First-principles data

| Crystal | Space group | System | Functional | Result |
|---|---|---|---|---|
| rhombohedral cobalt nickel silicide CoNi3Si4 | R3, rhombohedral | - | DFT-r2SCAN | electronic DOS in a window of about ±0.2 eV centered on the Fermi energy 0.257 states/eV per atom |
| Co2PtPd | Cmmm | - | DFT-PBE | electronic DOS in a window of about ±0.2 eV centered on the Fermi energy 1.191 states/eV per atom; average Fermi velocity 3.147 10⁵ m/s; spin polarisation near the Fermi level -70.33 %; maximum atom-resolved spin moment 1.906 μB; directionally averaged bare plasma frequency 6.232 eV; (ρλ)_avg over directions 6.820 10⁻¹⁶ Ω m² |
| tetragonal lead iridium oxide Pb2Ir2O5 | P4/mmm, tetragonal | - | DFT-PBE | electronic DOS in a window of about ±0.2 eV centered on the Fermi energy 0.813 states/eV per atom; spin polarisation near the Fermi level -6.96 %; maximum atom-resolved spin moment 0.388 μB |
| FeNiB2 | Amm2 | +2.4% uniaxial strain along [010], other dimensions held | DFT (LDA) | electronic DOS in a window of about ±0.2 eV centered on the Fermi energy 0.547 states/eV per atom; average Fermi velocity 2.216 10⁵ m/s; spin polarisation near the Fermi level -15.60 %; maximum atom-resolved spin moment 0.531 μB; total energy per atom referenced to zero strain 5.460 meV atom⁻¹; uniaxial stress (tension positive) 9.196 GPa |